Calculated properties

According to r2SCAN meta-GGA, Co2 Hf3 Ni2 Si4 (space group Imm2) has a net magnetic moment μ of 0.0 μ_B/atom.